Calculated properties

rVV10 gives elemental fluorine in R-3m (at 2 GPa) (remark: without LO-TO splitting) an ω<sub>max</sub>(Γ) of 895 1/cm.